DFT results

Q: What does DFT-r2SCAN give for a (001) slab of Mn3Sc4Cr2O12 (I4_1/amd, No. 141)?
A: The adsorption energy of whole H2 in r2SCAN is -0.10 eV.

Task: estimate the the study of doping limits (r²SCAN+rVV10, against HSE06's band edges) result for In2SeS2 (P-3m1, No. 164).
Answer: p-type doping limit above the valence-band top 0.56 eV and n-type doping limit below the conduction-band bottom -0.53 eV

Q: What does DFT-r2SCAN give for In2SiO5 (P2_1/c, No. 14)?
A: The shear modulus is 66 GPa and the Young's modulus is 176 GPa.

Task: estimate the DFT-r2SCAN result for ZnIr2S4 (Fd-3m).
Answer: bulk modulus 122 GPa

Q: What does DFT-HSE06 give for MgSn2Se5 (P2/c, No. 13)?
A: The theoretical band gap is 0.88 eV.

Task: estimate the DFT-r2SCAN result for Tl4Ti3O8 (P-3m1, No. 164).
Answer: volume 18.9 Å³ per atom

Q: What does r²SCANh give for PdSb32O47 (P1, No. 1)?
A: The formation energy is -1.34 eV per atom.

Q: What does DFT-r2SCAN give for a (102) slab of Hf2Ge3Si (Amm2, No. 38) (remark: on the Si side of (102), next to Ge, Hf and Si)?
A: The energy of H2's fragments side by side in r2SCAN is 0.22 eV.

Q: What does r²SCAN+rVV10 give for Cs2TlBiSe3 (P213)?
A: The mean surface energy of the equilibrium shape is 0.26 J/m² and the formation energy of a 5 nm particle is -0.811 eV per atom.

Task: estimate the DFT-r2SCAN result for HfTi2O6 (Cm, No. 8) (without spin polarization).
Answer: formation energy -3.46 eV per atom

Task: estimate the DFT-r2SCAN result for Lu2FeIr5B2 (P4/mbm, No. 127).
Answer: theoretical band gap 0.00 eV

Q: What does r²SCANh give for PbGe15O32 (C2, No. 5)?
A: The volume is 9.3 Å³ per atom.